Calculated properties

orthorhombic AgCuAl (#40)
functional: DFT-PBEsol
longitudinal speed of sound in a polycrystal: 4.845 km/s
transverse speed of sound in a polycrystal: 2.305 km/s
elastic Debye temperature: 319.1 K

cubic TaNiCo<sub>4</sub> (#216)
functional: MACE-MPA-0 (machine-learned potential)
longitudinal speed of sound in a polycrystal: 5.889 km/s
transverse speed of sound in a polycrystal: 2.932 km/s
elastic Debye temperature: 427.0 K

monoclinic Sn<sub>2</sub>Si<sub>3</sub>Ge<sub>3</sub> (#8)
functional: GFN1-xTB (tight binding)
longitudinal speed of sound in a polycrystal: 4.886 km/s
transverse speed of sound in a polycrystal: 2.528 km/s
elastic Debye temperature: 287.8 K